First-principles data

hydroxylated α-cristobalite SiO2(101) (single silanols, 4.9 OH/nm²), band of the O-H stretch of weakly hydrogen-bonded OH bonded to Si (the higher in wavenumber of 2 such; 2 modes per cell) at the reacting site before the step Sn-O-H* + HfCl4 → Sn-O-HfCl3* + HCl (earlier: SnCl4 binds at O-H and loses Cl as HCl, then H2O replaces the grafted group's Cl with OH, releasing HCl (three times)), supercell cross-section 1.6 nm²
functional: GGA-PBEsol
remark: not checked against measurements; rough, from few k-points
infrared intensity per cell, sum of the two in-plane polarizations: 660 km/mol

zinc blende gallium arsenide, oxygen-for-arsenic substitution complexed with a gallium-on-arsenic antisite (O_As–Ga_As), minimum-energy configuration at every charge state
functional: HSE
remark: the spin is unsure
ε(+1/0) − E_VBM at ΔV/V = -1.5% (hydrostatic): 0.296 eV
ε(+1/0) − E_VBM at ΔV/V = +1.5% (hydrostatic): 0.340 eV
charge transition level ε(+1/0) relative to the VBM at -2% biaxial strain in the (001) plane, most favorable defect orientation: 0.245 eV
ε(+1/0) − E_VBM for the lowest-energy orientation under [110] uniaxial stress at +1% strain: 0.304 eV

bare Ti(0001), reaction N2H4 → NHNH2* + H* (dissociative adsorption), 1.19 nm² cell
functional: r²SCAN+rVV10
remark: r2SCAN+rVV10's magnetism here may be an artefact
zero-point correction to E_TS, with the separated reactants as the zero of energy: -0.11 eV
ΔZPE of reaction (separated reactants → product): -0.10 eV

amorphous In-Ga oxide (In:Ga = 1:2), In atom (bonded to 5 O; 3.57 Å from the defect) at an O vacancy holding two H (charge +2; as one H on metal and a hydroxyl; the missing O was bonded to 2 Ga; nearest metals Ga at 1.8 Å, Ga at 2.0 Å, Ga at 2.7 Å, In at 3.3 Å and In at 3.5 Å)
functional: r²SCAN
remark: not checked against measurements; a learned potential made the glass; without the cell's charged background, about 0.2 eV higher per unit of positive charge; with the core hole its sign may differ
initial-state In 1s core-level shift (CLS) from the mean In binding energy in the defect-free film: 0.69 eV
ΔE_B(In 1s, initial state) with respect to the same site in the defect-free cell: 0.06 eV

pristine monoclinic ZrO2(001), etch step *Zr + *OH + HBr(g) → *Zr-Br + H2O(g) (HBr turning OH into H2O; once the site has reacted with 1 HBr), supercell cross-section 1.07 nm²
functional: r²SCAN+rVV10
remark: the path doesn't form the gaseous product; the surface is metastable, as it has a lower form; charges from the smooth valence density
net Bader charge on the O atom involved in the reaction at the transition state: -1.32 e
net Bader charge on the Br atom involved in the reaction at the transition state: -0.42 e
net Bader charge on the H atom involved in the reaction at the transition state: 0.38 e

dissociation of adsorbed AlI3 into adsorbed AlI2 and I on N(CH3)2-precovered Al/Sc-terminated Al3Sc(111) (4.3 N(CH3)2/nm²), cell cross-section 1.16 nm^2
functional: r²SCAN+rVV10//rev-vdW-DF2
remark: the same calculation in rev-vdW-DF2 missed its lab check on clean surfaces' barriers; the layer rearranges into a higher form than its reference, and a lower one may exist; any barrier to entering the layer is left out
E_TS relative to the gas-phase reactant: 0.10 eV

zinc blende aluminum phosphide, interstitial zinc atom (Zn_i), 1×10²⁰ cm⁻³ of defects in the +2 charge state, neglecting phonon-carrier scattering
functional: PBEsol (partly with r²SCAN force constants) + T-matrix and Boltzmann transport
remark: the same calculation in r2SCAN missed its lab check on dopants that give free carriers; the defect's scattering is probably a little low
average phonon-defect scattering rate at 1 THz: 0.32 ns⁻¹
average phonon-defect scattering rate at 1.5 THz: 2.4 ns⁻¹
average phonon-defect scattering rate at 2 THz: 15 ns⁻¹
average phonon-defect scattering rate at 3 THz: 150 ns⁻¹
average phonon-defect scattering rate at 4 THz: 110 ns⁻¹
average phonon-defect scattering rate at 6 THz: 150 ns⁻¹

vacancy-compensated Er-doped Pca2₁ HfO2, Er on 6.25% of cation sites and vacancies on 1.56% of O sites, on a (111) polar-phase template at 0% epitaxial strain, in its own energetically favored orientation, one Hf30Er2O63 quasirandom configuration
functional: DFT-LDA
remark: not checked against measurements; 4f levels left out
calculated energy gap (counting any defect levels): 3.4 eV

surface reaction AlH(CH3)2(ads) → AlH(CH3)(ads) + CH3(ads) on Al/Ir-terminated IrAl(110) with preadsorbed Ir at a coverage of 15.6 nm⁻², cell cross-section 1.02 nm^2
functional: optB88-vdW//rev-vdW-DF2
remark: the same calculation in rev-vdW-DF2 missed its lab check on clean surfaces' barriers; a bond is so stretched that an adsorbate may be little more than its pieces; an adsorbed state may be short-lived; further bonds break past the saddle
reverse activation energy relative to the separately adsorbed products: 1.22 eV

clean (111) surface of Rh, reaction TaCl5 → TaCl4* + Cl* (dissociative adsorption), periodic surface cell, 0.99 nm²
functional: r²SCAN+rVV10
remark: r2SCAN+rVV10's magnetism here may be an artefact
d(Ta–Cl) at the TS (bond cleaved): 3.00 Å
lower limit of the transition-state imaginary frequency: 81 1/cm

Al7BN8 in Cm, interstitial Ni, an ordered alloy
functional: DD-RSH-CAM
remark: a lower state may be missing; this method missed its lab check
maximum stable charge state, q_max: 2 e

an extra Co atom in amorphous Si4O5N2, charge +2, mean over cells' lowest sites
functional: r²SCAN
remark: this method missed its lab check; a learned potential made the glass
NN distance around Co: 1.86 Å